DFT results

HSE06 run on HfIrRhSn [I-4m2], neutral Hf vacancy, 32-atom cell, from the pure elements (remark: doubtful: it includes the strain energy of another functional's geometry) finished: defect formation enthalpy ΔH_f = 3.25 eV
PBEsol run on CaTiSb2 (11-20) [No. 160], film 6.0 angstroms in thickness finished: WF = 3.53 eV
HSE06 run on V2Te3 [No. 167], neutral Te self-interstitial, 30-atom host supercell finished: total magnetic moment per cell = 0.201 μ_B, largest atomic spin magnetic moment = 2.558 μ_B
HSE06+D3(BJ) run on PtPd2Te3Se3 [No. 146], 2D sheet, 3 ML finished: calculated band-gap energy = 0.00 eV
AM05 run on MnGaAl [No. 38] finished: net magnetization = 0.40 μB/atom
r2SCAN-L run on Pt2CuAl [No. 139], neutral Pt-on-Cu antisite defect, 32-atom supercell, elemental reference states (remark: doubtful: it includes the strain energy of another functional's geometry) finished: defect formation enthalpy ΔH_f = 0.80 eV
r2SCAN+rVV10 run on ordered HgSn0.5Si0.5As2 [No. 82], substitutional Li impurity at the Hg site (site 2 of 2), 1 out of 8 finished: substitution energy E_sub = -0.82 eV
SOGGA run on Ni3Fe (100) [No. 129], film 4.9 angstroms in thickness finished: WF = 4.39 eV